Simulation summary

Task: estimate the r2SCAN+rVV10 result for AgAlSe2(101) (I-42d) on PbZrO3(001) (Pbam).
Answer: work of separation per unit area 1.37 J m-2, smallest cross-interface atomic separation 1.76 angstrom and interface dipole potential 2.03 eV

Task: estimate the r2SCAN+rVV10 result for I4/mmm K2HgO2(001) on F-43m SiGe(110).
Answer: work of separation per unit area 0.279 J m-2, smallest cross-interface atomic separation 3.60 angstrom and interface dipole potential -2.13 eV

Task: estimate the r2SCAN+rVV10 with HSE06 band edges result for Pnma YScO3(001) on P31c Si3N4(10-10).
Answer: VBO (YScO3 relative to Si3N4) -1.88 eV and CBO (YScO3 relative to Si3N4) -1.72 eV

Task: estimate the r2SCAN+rVV10 with HSE06 band edges result for BiO2(001) (C2/c)/MgAl2Se4(0001) (R-3m), lattice match 2.
Answer: VBO (BiO2 relative to MgAl2Se4) -0.690 eV and CBO (BiO2 relative to MgAl2Se4) -0.339 eV

Task: estimate the r2SCAN+rVV10 with HSE06 band edges result for SiB3(110) (Imma)/InGaP2(100) (P-4m2) [zincblende (110)].
Answer: VBO (SiB3 relative to InGaP2) -0.369 eV and CBO (SiB3 relative to InGaP2) 0.0400 eV

Task: estimate the r2SCAN+rVV10 with HSE06 band edges result for Ga2O3(01-12) (R-3c)/LiBr(110) (Fm-3m).
Answer: VBO (Ga2O3 relative to LiBr) -0.945 eV and CBO (Ga2O3 relative to LiBr) -2.44 eV

Task: estimate the r2SCAN+rVV10 result for WS2(0001) (P63/mmc) on GeS(100) (Pnma).
Answer: work of separation per unit area 0.387 J m-2, smallest cross-interface atomic separation 3.31 angstrom and interface dipole potential 0.0355 eV

Q: What does HSE06 + SOC give for the junction between Zn0.375Cd0.625Se and Cd0.5625Mg0.4375S0.9375Te0.0625, (001) orientation, at the in-plane lattice constant of Zn0.625Cd0.375Se?
A: The CBO (Cd0.5625Mg0.4375S0.9375Te0.0625 relative to Zn0.375Cd0.625Se) is 0.340 eV, the VBO (Zn0.375Cd0.625Se relative to Cd0.5625Mg0.4375S0.9375Te0.0625) is 0.612 eV, the theoretical Eg(Zn0.375Cd0.625Se) is 1.60 eV and the theoretical Eg(Cd0.5625Mg0.4375S0.9375Te0.0625) is 2.55 eV.

Task: estimate the r2SCAN+rVV10 result for Al(111) (Fm-3m) on Zr3Al3C5(0001) (P63/mmc), lattice match 2.
Answer: work of separation per unit area 2.12 J m-2, smallest cross-interface atomic separation 2.68 angstrom and work function of Al minus that of Zr3Al3C5 1.41 eV

Q: What does r2SCAN+rVV10 with HSE06 band edges give for Fm-3m LaSe(100) on Pbca HfO2(001) (remark: this method failed a lab check: a barrier's change between two metals on one substrate)?
A: The Schottky barrier height for electrons is 0.668 eV and the Schottky barrier height for holes is 5.34 eV.

Task: estimate the r2SCAN+rVV10 result for MgV2O6(001) (C2/m) on GaF3(01-12) (R-3c).
Answer: work of separation per unit area 0.721 J m-2, smallest cross-interface atomic separation 1.92 angstrom and interface dipole potential -1.83 eV

Q: What does r2SCAN+rVV10 give for CrSBr(001) (Pmmn) on Al2O3(100) (C2/m)?
A: The work of separation per unit area is 0.242 J m-2, the smallest cross-interface atomic separation is 3.39 angstrom and the interface dipole potential is -0.128 eV.

Q: What does r2SCAN+rVV10 give for ZrS2(0001) (P-3m1) on NaMgAs(001) (P4/nmm)?
A: The work of separation per unit area is 0.546 J m-2, the smallest cross-interface atomic separation is 2.85 angstrom and the interface dipole potential is 2.50 eV.

Q: What does r2SCAN+rVV10 give for Pnma PdSi(101) on Fm-3m Cu(111), fit 2?
A: The work of separation per unit area is 2.84 J m-2, the smallest cross-interface atomic separation is 2.39 angstrom and the work function of PdSi minus that of Cu is -0.106 eV.

Q: What does r2SCAN+rVV10 give for RbDyS2(10-14) (R-3m) on InP(110) (F-43m)?
A: The work of separation per unit area is 0.630 J m-2, the smallest cross-interface atomic separation is 2.62 angstrom and the interface dipole potential is -1.33 eV.

Task: estimate the r2SCAN+rVV10 result for I4/mcm Pt3Ge(101) on P63/mmc Mg(0001).
Answer: work of separation per unit area 3.23 J m-2, smallest cross-interface atomic separation 2.64 angstrom and work function of Pt3Ge minus that of Mg 1.57 eV

Q: What does r2SCAN+rVV10 give for MgB2(0001) (P6/mmm) on V2MoO8(010) (Cmm2) (remark: this method failed a lab check: work of separation)?
A: The work of separation per unit area is 3.61 J m-2.

Q: What does r2SCAN+rVV10 give for Cmcm Y3Ge4(001) on P63/mmc LiO(0001)?
A: The smallest cross-interface atomic separation is 1.84 angstrom and the interface dipole potential is 1.09 eV.

Task: estimate the r2SCAN+rVV10 with HSE06 band edges result for P21/c TaON(11-1) on R3m KBrO3(11-20).
Answer: VBO (TaON relative to KBrO3) 1.47 eV and CBO (TaON relative to KBrO3) -0.240 eV

Task: estimate the r2SCAN+rVV10 result for Ba2ZrO4(110) (I4/mmm) on TaON(100) (P21/c).
Answer: work of separation per unit area 1.79 J m-2, smallest cross-interface atomic separation 1.85 angstrom and interface dipole potential -1.46 eV

Q: What does r2SCAN+rVV10 give for SrGa4(112) (I4/mmm) on CdZnTe2(001) (P-4m2) [zincblende (100)] (remark: this method failed a lab check: work of separation)?
A: The work of separation per unit area is 0.821 J m-2.

Task: estimate the r2SCAN+rVV10 result for Pnma PtSi(100) on P-3m1 Pd3P2S8(0001) (remark: this method failed a lab check: work of separation).
Answer: work of separation per unit area 0.799 J m-2

Task: estimate the r2SCAN+rVV10 result for GaAlN2 in P3m1.
Answer: atomic volume 10.8 Å^3/atom

Q: What does r2SCAN+rVV10 give for P-3m1 HfS2(0001) on P42/mmc PtS(100)?
A: The work of separation per unit area is 0.919 J m-2, the smallest cross-interface atomic separation is 2.39 angstrom and the interface dipole potential is 0.399 eV.